Computed values

scheelite-type LuVO4 (I41/a, no. 88), 5 GPa
functional: SevenNet-l3i5 (machine-learned potential)
lowest optical phonon frequency at Γ (imaginary shown as negative): 110.0 cm⁻¹

HfZr2SiC4 (P3m1, no. 156), -1.5% equibiaxial strain in (11-20)
functional: DFT (r2SCAN)
lowest optical phonon frequency at Γ (imaginary shown as negative): 48.76 cm⁻¹

Nb4B2SnTe (P-6m2, no. 187), uniaxial [11-20] strain of -1.2%
functional: MACE-MPA-0 (machine-learned potential)
lowest optical phonon frequency at Γ (imaginary shown as negative): 74.30 cm⁻¹

Sr2RuAuSi2 (P-4m2)
functional: PET-MAD-S 1.6 (machine-learned potential)
remark: doubtful: it relaxed to a cell whose proportions differ from the given one's by over 8%
lowest optical phonon frequency at Γ (imaginary shown as negative): 103.6 cm⁻¹

KY2BiO6 (R3, no. 146), 8 GPa
functional: DFT-PBEsol
lowest optical phonon frequency at Γ (imaginary shown as negative): 110.5 cm⁻¹
average high-frequency dielectric constant: 4.405
long-wavelength index of refraction (isotropic average): 2.099
birefringence (n_e − n_o): -0.074

HfGe2 (P6222, no. 180), in the TaGe2 lattice
functional: SevenNet-0 (machine-learned potential)
lowest optical phonon frequency at Γ (imaginary shown as negative): 75.13 cm⁻¹

NiAs-type PdTe, uniaxial [1-100] strain of +1.2%
functional: DFT-PBEsol
lowest optical phonon frequency at Γ (imaginary shown as negative): 71.21 cm⁻¹

rutile NbO2 (P42/mnm), at 2.5 GPa
functional: SevenNet-0 (machine-learned potential)
lowest optical phonon frequency at Γ (imaginary shown as negative): 67.86 cm⁻¹

L12 TiNi3 (Pm-3m, no. 221)
functional: DFT-PBEsol
lowest optical phonon frequency at Γ (imaginary shown as negative): 204.8 cm⁻¹

Al2TeSe4 (I4/m, no. 87)
functional: DFT (LDA)
lowest optical phonon frequency at Γ (imaginary shown as negative): 95.11 cm⁻¹

ZrAg2 (I4/mmm), on the lattice of YAg2
functional: DFT (r2SCAN)
lowest optical phonon frequency at Γ (imaginary shown as negative): 95.25 cm⁻¹

BaPbF4 (P4/mmm)
functional: PBEsol+D3
lowest optical phonon frequency at Γ (imaginary shown as negative): 78.12 cm⁻¹

B3 ZnO, uniaxial [001] strain of -1.2%
functional: PET-OMAD-S (machine-learned potential)
lowest optical phonon frequency at Γ (imaginary shown as negative): 376.6 cm⁻¹

MgGa2SeSTe2 (P1, no. 1)
functional: DFT-PBEsol
lowest optical phonon frequency at Γ (imaginary shown as negative): 58.81 cm⁻¹
average high-frequency dielectric constant: 7.820
long-wavelength index of refraction (isotropic average): 2.796

MgNbZn2 (Fm-3m, no. 225)
functional: HSE12
lowest optical phonon frequency at Γ (imaginary shown as negative): 148.6 cm⁻¹

MgMnTeO6 (P312, no. 149)
functional: DFT-PBEsol
remark: not the ground state
lowest optical phonon frequency at Γ (imaginary shown as negative): 171.9 cm⁻¹